Calculated properties

r2SCAN+U gives rhombohedral AlCrV2O6 in R3, no. 146 a specific heat capacity at constant volume c_V (T = 298 K) of 0.644 J g⁻¹ K⁻¹.

HSE06 with spin–orbit coupling gives holes in the valence band of tetragonal AgZn2GaO4 in I-42m, no. 121 a peak thermoelectric power factor per relaxation time at 300 K of 21 ×10¹⁰ W/(m K² s), a peak thermoelectric power factor per relaxation time at 600 K of 32 ×10¹⁰ W/(m K² s) and a peak thermoelectric power factor per relaxation time at 900 K of 34 ×10¹⁰ W/(m K² s).

DFT (r2SCAN) gives tetragonal LaMnSbO in P4/nmm, no. 129 (600 K) a phononic part of the thermal conductivity of 3.0 W/(m·K), a phonon thermal conductivity of the isotopically pure crystal of 3.0 W/(m·K), a lattice thermal conductivity at a grain size of 100 nm of 2.2 W/(m·K), a lattice component of thermal diffusivity of 1.6 mm²/s, a C_V of 1.87 MJ/(m³ K) and a heat-capacity-weighted anharmonic phonon linewidth as a percentage of frequency of 3.3.

HSE06 with spin–orbit coupling gives n-type carriers in monoclinic Cu2CdGeSe3S in Cm, no. 8 a S at carrier concentration 1e+18 cm⁻³ and T = 300 K of -226 μV K⁻¹, a S at carrier concentration 1e+19 cm⁻³ and T = 300 K of -79 μV K⁻¹ and a S at carrier concentration 1e+20 cm⁻³ and T = 300 K of -29 μV K⁻¹.

r2SCAN with spin–orbit coupling predicts that electrons in La3SnO6 in Cmc21 (remark: The undoped crystal's own electrons and holes change the coefficient by 10 μV/K or more up to 10²⁰ per cm³ at 300 K, up to 10²⁰ at 600 K and up to 10²¹ at 900 K, and the second set's often at heavier doping and lower temperature too. Those values, of which some even have their sign reversed, hang on the gap, and on giving electrons and holes the same relaxation time. r2SCAN can close a real gap. HSE06 gives these bands no gap) has a S at carrier concentration 1e+18 cm⁻³ and T = 600 K of 0 μV K⁻¹, a S at carrier concentration 1e+19 cm⁻³ and T = 600 K of 0 μV K⁻¹, a S at carrier concentration 1e+20 cm⁻³ and T = 600 K of -2 μV K⁻¹ and a S at carrier concentration 1e+21 cm⁻³ and T = 600 K of 4 μV K⁻¹.

r2SCAN+rVV10 gives tetragonal Al2TeSe2 in I41md, no. 109 (600 K) a heat-carrier mean free path (median) of 80 nm, a median heat-carrier speed of 1.9 km/s and a median lifetime of the phonons responsible for heat conduction of 31 ps.

DFT (r2SCAN) gives tetragonal cadmium diphosphide a closest P–P contact distance of 2.17 angstrom and a minimum cadmium–phosphorus bond distance d_min of 2.55 angstrom.

DFT (r2SCAN) predicts that orthorhombic In2HfTeO8 in Cmmm, no. 65 has a frequency ω of the strongest infrared-active mode of 415 1/cm, an integrated intensity of the strongest infrared absorption band of 2956 km/mol, an infrared intensity sum of 10141 km/mol and a highest infrared-active longitudinal optical mode frequency of 782 1/cm.

DFT (r2SCAN) predicts that double perovskite Ba2ScNbO6 has a static dielectric constant ε_0 of 47.8. Experiment gives Ba2ScNbO6 (phase not stated) a static permittivity of 35.7 (ceramic, microwave).

DFT (r2SCAN) gives Li4Be3(AsO4)3Cl in P-43n a root-mean-square displacement of Li along one axis at 0 K of 0.084 angstrom, a root-mean-square displacement of Be along one axis at 0 K of 0.059 angstrom, a root-mean-square displacement of As along one axis at 0 K of 0.035 angstrom, a root-mean-square displacement of O along one axis at 0 K of 0.056 angstrom and a root-mean-square displacement of Cl along one axis at 0 K of 0.063 angstrom.

DFT (r2SCAN) predicts that monoclinic Ca2N2S in C2/c, no. 15 (remark: may be too low, without LO-TO splitting) has a maximum phonon frequency of 1545 1/cm.

r2SCAN with spin–orbit coupling gives holes in the valence band of tetragonal NaZnP in P4/nmm, no. 129 (remark: The undoped crystal's own electrons and holes change the coefficient by 10 μV/K or more up to 10¹⁸ per cm³ at 900 K, and the second set's often at heavier doping and lower temperature too. Those values hang on the gap, and on giving electrons and holes the same relaxation time. r2SCAN usually makes a gap too narrow. HSE06 gives these bands a gap of 1.75 eV) a S at carrier concentration 1e+18 cm⁻³ and T = 900 K of 714 μV K⁻¹, a S at carrier concentration 1e+19 cm⁻³ and T = 900 K of 528 μV K⁻¹, a S at carrier concentration 1e+20 cm⁻³ and T = 900 K of 331 μV K⁻¹ and a S at carrier concentration 1e+21 cm⁻³ and T = 900 K of 143 μV K⁻¹.